DFT results

H interstitial in 3:1:2 (In:Sn:Zn) amorphous In-Sn-Zn oxide; HISS (remark: a learned potential made the glass; not checked against measurements; only 6 of 18 sites gave a value; in r2SCAN it would probably ionise first at some sites; a larger cell would probably lower r2SCAN's barrier at most sites); inter-site standard deviation of the lowest single-step barrier, metal-bound H to hydroxyl, charge -1: 0.37 eV
zinc-blende SiGe (F-43m), Cr on Si's site, an ordered alloy, charge -1, spin 3/2, about C3v symmetry, nucleus: Si with 4 Ge at 2.37 to 2.41 Å, 3.87 Å from the atom with the most spin, mean of 3 alike; PBEsol on HSE06 geometries (remark: may be spin-contaminated); spin density integrated over the atom's Voronoi cell: -0.001 electrons
RuAl (Pm-3m), Os migration by the vacancy mechanism, on Al's site, paired with a vacancy of Al; RPBE on r2SCAN geometries (remark: the same calculation in r2SCAN missed its lab check; an upper bound; a lower path may be missing; the vacancy wasn't relaxed in its final electronic state); Q at fixed vacancy concentration: 3.41 eV
pristine Cu(111), surface Cu atom (bonded to 9 Cu, and to N and Co of the adsorbate; 0.1 Å below the adsorbate-free surface's top heavy atom) beside intact adsorbed Co(CO)3(NO), adsorbed at a surface density of 1.14 × 10¹⁴ per cm²; r2SCAN ΔSCF on r2SCAN+rVV10 geometries (remark: its lab check passed, but had no case like this); Cu 2p3/2 binding energy (referenced to the Fermi level, calibrated to one measured line): 932.97 eV; Cu 2p3/2 BE shift from the substrate signal: 0.17 eV; ΔBE_initial(Cu 2p3/2) vs. substrate peak: 0.34 eV; final-state component of the Cu 2p3/2 CLS (referenced to the substrate line): -0.17 eV
cubic Y$_2$O$_3$ (Ia$\bar{3}$), Al–vacancy complex (Al$_\text{Y}$–V$_\text{O}$), charge +1, spin 1/2, on the Y site with 6 O at a mean 2.28 Å, about C1 symmetry, nucleus: O with 1 Al at 1.88 Å and 3 Y at 2.39 to 2.55 Å, 4.38 Å from the atom with the most spin; r2SCAN on HSE06 geometries; quadrupolar coupling constant χ of oxygen-17: -2.62 MHz; spin density integrated over the atom's Voronoi cell: 0.027 electrons
H at the Σ11 (113)[1-10] symmetric tilt grain boundary in fcc Ag, most stable interstitial site, one solute atom per 0.70 nm²; r²SCAN (remark: this method missed its lab check); ΔE$_{seg}$ from a bulk Ag interstitial site (negative = attractive): -0.08 eV
AlN(0001) with 0.75 F per top-layer Al atom, surface F atom (bonded to Al; 0.1 Å below the adsorbate-free surface's top heavy atom; one of 2 alike) beside intact adsorbed HF, adsorbed at a surface density of 1.00 × 10¹⁴ per cm²; r2SCAN ΔSCF on r2SCAN+rVV10 geometries (remark: its lab check passed, but had no case like this; the slab has an unscreened polarization field; partly dissociated, with a bond stretched by over 18%; the slab's own field lowers the top's lines by roughly 0.55 eV against the substrate's; a bond of the surface opens); F 1s core ionization energy (relative to the vacuum level of the surface with no adsorbate, calibrated using one experimental peak): 690.60 eV
the reaction N2O* → NO* + N* on Ru(0001) precovered with 1.3 dmpd per nm², 1.59 nm² cell, dmpd: 2,4-dimethylpentadienyl; optB88-vdW//rev-vdW-DF2 (remark: not checked against measurements); Δ$_r$E for separately adsorbed species: -2.07 eV